Simulation summary

Si(110) with H beyond one per top Si atom, the excess being 9.6 per nm², recoil ejection of SiH3 from the surface, recoil: 8.292 eV to whole SiH3, direction: outward normal, surface attachment: 1 Si-Si bond, depth of group's Si below highest atom: 2.44 Å, cell: 1.25 nm², temperature: 0 K, one trajectory; r²SCAN molecular dynamics; restoring force on SiH3 at 7.39 fs 1.46 eV/Å; restoring force on SiH3 at 14.99 fs 1.16 eV/Å; restoring force on SiH3 at 22.61 fs 0.38 eV/Å; restoring force on SiH3 at 29.8 fs 0.17 eV/Å; restoring force on SiH3 at 37.55 fs 0.30 eV/Å; restoring force on SiH3 at 45.65 fs 0.67 eV/Å